Simulation summary

compound  system  method  remark  ΔE of dissociation at 0 K [eV]
Br loss from RhBr(CO)2⁺ to give Rh(CO)2⁺ in the gas phase  -  ωB97M-V//ωB97X-D3(BJ)  not checked against measurements; a ground state's spin is unsure  1.71
the gas-phase dissociation HfCl3(OH)⁻ → HfCl2(OH) + Cl⁻  -  ωB97M-V//ωB97X-D3(BJ)  not checked against measurements  2.36
the gas-phase dissociation ZrCpBr2⁺ → ZrBr2 + Cp⁺  -  ωB97M-V//ωB97X-D3(BJ)  not checked against measurements  6.24
the gas-phase dissociation ZnH(NiPr2)⁻ → Zn(NiPr2) + H⁻  -  ωB97M-V//ωB97X-D3(BJ)  not checked against measurements; the ion is at best metastable  2.40
gas-phase dissociation ZrCl3(NEtMe)⁺ → ZrCl2(NEtMe) + Cl⁺  -  ωB97M-V//ωB97X-D3(BJ)  not checked against measurements  9.56
F loss from RuF3⁺ to give RuF2⁺ in the gas phase  -  ωB97M-V//ωB97X-D3(BJ)  not checked against measurements; a ground state's spin is unsure  2.77
the gas-phase dissociation ZnCl(dmae)⁺ (rearranged) → ZnCl⁺ + dmae  dmae: 2-dimethylaminoethoxo  ωB97M-V//ωB97X-D3(BJ)  not checked against measurements  4.88
gas-phase dissociation RhCp(CO)(CNMe)⁺ → Rh(CO)(CNMe) + Cp⁺  CNMe: methyl isocyanide  ωB97M-V//ωB97X-D3(BJ)  not checked against measurements  5.27